Simulation summary

| Compound | Space group | System | Method | Activation energy for oxygen migration in all three dimensions by the vacancy mechanism, from a machine-learned interatomic potential [eV] |
|---|---|---|---|---|
| TmCrO₄ | No. 141 | ion: O, by: vacancy, directions: 3 | a learned potential (on structures that it relaxed and DFT didn't) | 0.62 |
| mullite-type YMn₂O₅ | - | ion: O, by: vacancy, directions: 3 | a learned potential (on structures that it relaxed and DFT didn't) | 2.18 |